Simulation summary

1. FeCo2 (P-3m1): DFT (LDA) magnetization M 1.6 μB per atom
2. nickel chromium selenide NiCr2Se4 (Fd-3m, #227): DFT (LDA) (remark: doubtful) electronic density of states near the Fermi level (within about 0.4 eV) 0.555 states/eV per atom, spin polarisation near the Fermi level 56.39 %, maximum atom-resolved spin moment 3.050 μ_B
3. HfSSe (R3m, #160), sheet, 1 layer: DFT-PBEsol conduction band minimum below the vacuum level 5.8 eV
4. (101)-oriented tetragonal TlSe surface, 5.4 Å film: DFT (r2SCAN) theoretical bandgap energy 1.2 eV [experiment: bulk TlSe (I4/mcm): band gap 0.74 eV (298 K)]
5. (111)-oriented fluorite CdF2 surface, 12.7 Å film: PBE0@PBE ionization potential (IP) 10.4 eV [experiment: CdF2 (Fm-3m): ionisation energy 11.7 eV (photoemission threshold, Ar-sputtered and annealed surface, UPS)]
6. galena (PbS) (Fm-3m), (110) surface, 18.8 Å film: DFT (r2SCAN) ionization potential (IP) 4.3 eV [experiment: PbS (Fm-3m): ionisation energy 5 eV (photoemission threshold)]
7. Hf2Zr2CN3 (R-3m, #166), neutral vacancy on the zirconium sublattice (V_Zr), 32-atom cell: DFT (r2SCAN) mean outward displacement of first-shell atoms from the defect site 0.100 Å, greatest distance moved by any host atom 0.109 Å
8. L12 AuCu3 (Pm-3m), (111) surface, 4.3 Å film: MS2 (remark: doubtful: it includes the strain energy of another functional's geometry) γ_surf 1.4 J/m²